Simulation summary

SrCaAl4Po8 (P422) by r2SCAN+rVV10 => calculated band-gap energy 1.07 eV